Calculated properties

Task: estimate the EAM (force field) result for FePtNi6 (space group P4/mmm) (+0.75% uniaxial strain along [001]).
Answer: energy relative to the unstrained cell 0.174 meV/atom and uniaxial stress, positive in tension 0.679 GPa

Task: estimate the CHGNet 0.3.0 (machine-learned potential) result for LuIn3 (space group Pm-3m) (-3.6% biaxial strain in the (001) plane, other dimensions held).
Answer: energy relative to the unstrained cell 26.24 meV/atom and mean in-plane stress, positive in tension -5.647 GPa

Task: estimate the PBE+D3(BJ) result for Bi2Sb4SeTe8 (space group Cm) (+4.5% biaxial strain in the (100) plane, other dimensions held).
Answer: energy relative to the unstrained cell 27.48 meV/atom and mean in-plane stress, positive in tension 2.638 GPa

Task: estimate the DFT (PBEsol) result for Si2GeO6 (space group C2) (-2% biaxial strain in the (001) plane).
Answer: energy relative to the unstrained cell 2.984 meV/atom and mean in-plane stress, positive in tension -1.641 GPa

Task: estimate the CHGNet 0.3.0 (machine-learned potential) result for InGa2N3 (space group I-4m2) (+2% biaxial strain in the (001) plane, other dimensions held).
Answer: energy relative to the unstrained cell 8.446 meV/atom and mean in-plane stress, positive in tension 4.798 GPa

Task: estimate the PET-MAD-S 1.6 (machine-learned potential) result for LaZnSn (space group Ima2) (+0.8% uniaxial strain along [010]) (remark: doubtful: it relaxed to a cell whose proportions differ from the given one's by over 8%).
Answer: energy relative to the unstrained cell 0.412 meV/atom and uniaxial stress, positive in tension 0.643 GPa

Task: estimate the GFN1-xTB (tight binding) result for SnGe (space group R-3m) (-1.5% biaxial strain in the (11-20) plane).
Answer: energy relative to the unstrained cell 2.357 meV/atom and mean in-plane stress, positive in tension -0.815 GPa

Q: What does PET-OMAD-S (machine-learned potential) give for Ni2B (space group I4/mcm) (+1% biaxial strain in the (100) plane)?
A: The energy relative to the unstrained cell is 1.966 meV/atom and the mean in-plane stress, positive in tension is 3.729 GPa.

Q: What does r2SCAN meta-GGA give for TaNbAsP (space group Imm2) (-0.75% biaxial strain in the (001) plane)?
A: The energy relative to the unstrained cell is 2.191 meV/atom and the mean in-plane stress, positive in tension is -2.748 GPa.

Task: estimate the DFT (PBEsol) result for SrC2N2S2 (space group C2/c) (-0.8% uniaxial strain along [010]).
Answer: energy relative to the unstrained cell 0.142 meV/atom and uniaxial stress, positive in tension -0.237 GPa

Q: What does PET-OMat-S (machine-learned potential) give for TaMoN2 (space group P-6) (+2% uniaxial strain along [11-20])?
A: The energy relative to the unstrained cell is 4.264 meV/atom and the uniaxial stress, positive in tension is 5.878 GPa.

Task: estimate the rigid-ion Morse (force field) result for ferroelectric orthorhombic ZrO2 (+3% uniaxial strain along [010]).
Answer: energy relative to the unstrained cell 12.95 meV/atom and uniaxial stress, positive in tension 12.23 GPa